Calculated properties

monoclinic Ba2Mg3Pt2 in C2/m, No. 12, (110) surface, 8.0 Å thick layer
functional: MACE-MPA-0 (machine-learned potential)
E_surf: 0.69 J/m^2

Ta2CN in P3m1, (11-20) surface, 4.8 Å film
functional: r2SCAN meta-GGA
E_surf: 1.56 J/m^2

tetragonal Mg2RhAu in P4/mmm, No. 123, (110) surface, 11.4 Å thick layer
functional: MS-B86bl
remark: doubtful: it includes the strain energy of another functional's geometry
E_surf: 1.26 J/m^2

tetragonal HfCo4As2 in P42/mnm, No. 136, (100) surface, 3.5 Å thick layer
functional: HSE06 hybrid DFT
remark: doubtful: it includes the strain energy of another functional's geometry
E_surf: 1.45 J/m^2

tetragonal LaInOSe2 in P4/nmm, No. 129, (100) surface, 8.2 Å thick layer
functional: r2SCAN meta-GGA
E_surf: 0.48 J/m^2

orthorhombic Cd5S3Te2 in Imm2, No. 44, (100) surface, 6.5 Å thick layer
functional: DFT (PBEsol)
E_surf: 0.35 J/m^2

monoclinic Ca2RhGeSn in C2/m, No. 12, (010) surface, 4.4 Å thick layer
functional: DFT (PBEsol)
E_surf: 1.08 J/m^2

Nb2GaC MAX phase in P63/mmc, No. 194, (11-20) surface, 7.8 Å thick layer
functional: PET-MAD-S 1.6 (machine-learned potential)
E_surf: 2.53 J/m^2

monoclinic AgCdGaTe3 in Cm, No. 8, (010) surface, 6.7 Å thick layer
functional: WC
remark: doubtful: it includes the strain energy of another functional's geometry
E_surf: 0.32 J/m^2

tetragonal SrCa2Ga2 in I4/mmm, No. 139, (100) surface, 14.5 Å thick layer
functional: PET-MAD-S 1.6 (machine-learned potential)
E_surf: 0.60 J/m^2

tetragonal Ti3Fe2Pd in P4/mmm, No. 123, (110) surface, 6.1 Å thick layer
functional: MACE-MPA-0 (machine-learned potential)
E_surf: 2.08 J/m^2

trigonal Sc3RuPt2 in P-3m1, No. 164, (10-10) surface, 3.9 Å thick layer
functional: r2SCAN meta-GGA
E_surf: 1.76 J/m^2

monoclinic InAl3Sb4 in Cm, No. 8, (010) surface, 4.4 Å thick layer
functional: HSE06 hybrid DFT
E_surf: 0.46 J/m^2

tetragonal MnGe4Se5 in I4, No. 79, (110) surface, 12.3 Å thick layer
functional: DFT-LDA
remark: doubtful: it includes the strain energy of another functional's geometry
E_surf: 0.44 J/m^2

monoclinic SnGe2SeTe2 in Cm, No. 8, (010) surface, 6.3 Å thick layer
functional: optB86b-vdW
remark: doubtful: it includes the strain energy of another functional's geometry
E_surf: 0.51 J/m^2

hexagonal LaPdIn in P-62m, No. 189, (10-10) surface, 19.7 Å thick layer
functional: r2SCAN+SOC
remark: doubtful: it includes the strain energy of another functional's geometry
E_surf: 1.12 J/m^2

trigonal WMoAl2N4 in P3m1, No. 156, (11-20) surface, 6.0 Å thick layer
functional: PET-MAD-S 1.6 (machine-learned potential)
E_surf: 1.72 J/m^2

trigonal GaAl3As2Sb2 in P3m1, No. 156, (11-20) surface, 4.2 Å thick layer
functional: DFT-LDA
remark: doubtful: it includes the strain energy of another functional's geometry
E_surf: 0.61 J/m^2

monoclinic Ga2Al2AsSb3 in Cm, No. 8, (010) surface, 8.5 Å thick layer
functional: DFT (PBEsol)
E_surf: 0.60 J/m^2

RuPt4Pd3 in I4/mmm, (100) surface, 3.9 Å film
functional: r2SCAN meta-GGA
E_surf: 2.07 J/m^2

orthorhombic TaPt in Pmma, No. 51, (100) surface, 11.5 Å thick layer
functional: HSE06 hybrid DFT
remark: doubtful: it includes the strain energy of another functional's geometry
E_surf: 2.50 J/m^2

monoclinic Sc2Te in C2/m, No. 12, (100) surface, 7.5 Å thick layer
functional: PET-MAD-S 1.6 (machine-learned potential)
E_surf: 0.60 J/m^2

monoclinic Au8Zn2Sn in C2/m, No. 12, (100) surface, 7.1 Å thick layer
functional: vdW-DF-cx
remark: doubtful: it includes the strain energy of another functional's geometry
E_surf: 1.58 J/m^2

Bi2InO4F in C2/m, (010) surface, 3.4 Å film
functional: r2SCAN meta-GGA
E_surf: 0.58 J/m^2